With r²SCAN, we obtain for a (10-10)-oriented TiCoSi surface in P-62m, #189 (10.4-Å-thick slab) (remark: doubtful: it includes the strain energy of another functional's geometry) a surface energy of 3.03 J/m^2.

With r2SCAN+D4, we obtain for a (010)-oriented In2AlP2Sb surface in Imm2, #44 (6.4-Å-thick slab) (remark: doubtful: it includes the strain energy of another functional's geometry) a surface energy of 0.81 J/m^2.

Calculations on a (001)-oriented orthorhombic NiSi surface in Pnma, #62 (11.3-Å-thick slab) with LDA (remark: doubtful: it includes the strain energy of another functional's geometry) yield a surface energy of 2.23 J/m^2.

Calculations on the (001) surface of Sr2CuO3 in Immm (6.4 Å film) with MACE-MPA-0 (machine-learned potential) yield a surface energy of 0.52 J/m^2.

Calculations on a (10-10)-oriented δ′-NbN surface (10.2-Å-thick slab) with PBEsol yield a surface energy of 2.59 J/m^2.

With PBEsol, we obtain for a (010)-oriented Ta2O5 surface in Cmmm, #65 (19.7-Å-thick slab) (remark: doubtful: it includes the strain energy of another functional's geometry) a surface energy of 0.80 J/m^2.

With LDA, we obtain for a (11-20)-oriented InGaAsSb surface in P3m1, #156 (8.7-Å-thick slab) (remark: doubtful: it includes the strain energy of another functional's geometry) a surface energy of 0.40 J/m^2.

Calculations on a (11-20)-oriented Si2CGe surface in P3m1, #156 (6.9-Å-thick slab) with PBEsol yield a surface energy of 0.51 J/m^2.

Calculations on a (111)-oriented AuCu3-type YIn3 surface in Pm-3m, #221 (10.5-Å-thick slab) with PET-OMAD-S (machine-learned potential) yield a surface energy of 0.77 J/m^2.

With MACE-MPA-0 (machine-learned potential), we obtain for a (010)-oriented Al3PAsSb surface in Imm2, #44 (8.2-Å-thick slab) a surface energy of 0.59 J/m^2.

With PBE, we obtain for a (100)-oriented CaBe2Ge2 surface in P4/nmm, #129 (8.1-Å-thick slab) a surface energy of 0.88 J/m^2.

With PBE, we obtain for a (010)-oriented In2GaAlSb4 surface in Cm, #8 (9.1-Å-thick slab) a surface energy of 0.39 J/m^2.

With LDA, we obtain for a (11-20)-oriented Mg2AsI surface in P3m1, #156 (4.1-Å-thick slab) (remark: doubtful: it includes the strain energy of another functional's geometry) a surface energy of 0.47 J/m^2.

Calculations on the (101) surface of WNi in P4/mmm (10.8 Å film) with PW91 yield a surface energy of 2.56 J/m^2.

Calculations on a (110)-oriented zinc-blende HfC surface (3.5-Å-thick slab) with r²SCAN (remark: doubtful: it includes the strain energy of another functional's geometry) yield a surface energy of 2.11 J/m^2. When HfC (phase not stated) is measured, the mean surface energy is 2.13 J/m² (1723 K, multiphase equilibrium).

With r2SCAN+D4, we obtain for a (010)-oriented In2Ga2AlP5 surface in Cm, #8 (4.0-Å-thick slab) (remark: doubtful: it includes the strain energy of another functional's geometry) a surface energy of 0.76 J/m^2.